DFT results

At the HISS + one-dimensional multiphonon theory with HSE06 coupling level, an iridium atom occupying a hafnium lattice site ($\mathrm{Ir_{Hf}}$) in monoclinic HfO$_{2}$ in P2$_{1}$/c, monoclinic (overall spin moment 0 μB when the defect charge is -1, 1 μB when it is -2) (remark: a lower electronic state was found; one charge is never the lowest (negative U); one vibration describes it poorly; from an extrapolated curve; such values missed their lab check badly, and real capture can be far faster) shows a direct nonradiative multiphonon electron capture cross section at room temperature, initial charge state -1 of 5.6e-20 cm².
At the HISS + one-dimensional multiphonon theory with HSE06 coupling level, iron in an interstitial position ($\mathrm{Fe_{i}}$) in beta-Si$_{3}$N$_{4}$ (overall spin moment 2 μB when the defect charge is -2, 1 μB when it is -3) (remark: the same atoms are lower as another defect; may be a broken-symmetry spin state; the carrier changes its orbital on the way; the repulsion is overstated; such values missed their lab check badly, and real capture can be far faster) shows a direct nonradiative multiphonon electron capture cross section at room temperature, initial charge state -2 of 5.5e-22 cm².